When the (100) surface of V2WCr3 in Cmmm (4.1 Å film) is calculated with r2SCAN, the average distance from each atom to its closest neighbor is 2.371 Å, the film thickness (nucleus to nucleus) is 2.286 Å and the smallest interatomic separation is 2.313 Å.
When the (100) surface of TiRh5Zn2 in I4/mmm (5.9 Å film) is calculated with LDA (remark: doubtful: it includes the strain energy of another functional's geometry), the specific surface energy is 2.77 J m-2.
When neutral Nᵢ in Ti₄CuSe₈ in I4̄m2 (26 atoms/cell) is calculated with LAK, the density of electronic states g(E) within roughly 0.4 eV on either side of the Fermi level is 0.418 states/eV per atom.
We ran r2SCAN on NaMgLaWO6 in C2/m and found that its cell length a is 7.768 Å, its b lattice parameter is 7.858 Å and its c lattice constant is 7.873 Å.
We ran LDA on PbSiGe₆ in I4̄ (remark: doubtful: it includes the strain energy of another functional's geometry) and found that its formation enthalpy is 0.10 eV/atom.
When neutral v(Fe) in TaFe₂Ni₉ in P4/mmm (48 atoms/cell) is calculated with r2SCAN+rVV10, the density of electronic states g(E) within roughly 0.4 eV on either side of the Fermi level is 0.522 states/eV per atom, the spin polarization near the Fermi level is -48.48 %, the total magnetization of the cell is 38.44 μB and the highest spin magnetic moment among all atomic sites is 3.302 μB.
We ran PBEsol+DMFT on RuCo2Ni in P4/mmm and found that its maximum long-time d-shell magnetic moment in the paramagnetic phase is 0.859 μB and its instantaneous d-shell moment (maximum over sites) is 1.661 μB.
When InAl₅As₅Sb in Pm is calculated with PBEsol, the theoretical largest eigenvalue gap in the neighborhood of the Fermi level is 0.695 eV and the theoretical E_gap (HOMO-LUMO) is 0.695 eV.
We ran HSEsol on neutral v(Al) (next to 5 Cu and 3 Ru) in RuCu₈Al₃ in P3m1 (48 atoms/cell) and found that its density of electronic states g(E) within roughly 0.4 eV on either side of the Fermi level is 0.286 states/eV per atom.
When Cs₃MnO₃ in P1 is calculated with PBEsol+DMFT, the maximum long-time d-shell magnetic moment in the paramagnetic phase is 3.844 μB and the instantaneous d-shell moment (maximum over sites) is 3.938 μB.
We ran r2SCAN on Mn(Cu) in Ag₂CuSn in P4/mmm (1-in-8 replacement) and found that its cell length a is 4.046 Å, its c lattice constant is 4.270 Å, its mean dopant–neighbour distance over the 12 closest atoms is 2.947 Å and its volume change per atom is 0.754 %.
When the (11-20) surface of WB2 in R-3m (4.5 Å film) is calculated with PBEsol, the specific surface energy is 3.22 J m-2.
When neutral v(Cu) in Rh₃Cu in C2/m (32-atom host supercell, Cu-rich regime) is calculated with r2SCAN, the energy of formation is 1.54 eV.
Measurements on undoped AgAlS2 (chalcopyrite, I-42d) find a band gap of 3.13 eV. When Ga(Ag) in silver aluminum disulfide in P3m1 (1-in-9 replacement) is calculated with DD-r2SCANH, the theoretical largest eigenvalue gap in the neighborhood of the Fermi level is 2.512 eV and the theoretical E_gap (HOMO-LUMO) is 2.512 eV.
We ran r2SCAN on a (101̄0)-oriented Sc₂Pd₄ZnIn surface in R3̄m (5.2 Å thick layer) and found that its electron work function is 3.86 eV.
When Ti(Zr) in Zr₂Ir₃PtSi₄ in C222 (1-in-6 replacement) is calculated with r2SCAN, the cell length a is 5.574 Å, the b lattice parameter is 5.575 Å, the c lattice constant is 10.10 Å, the mean dopant–neighbour distance over the 16 closest atoms is 3.103 Å and the volume change per atom is -0.561 %.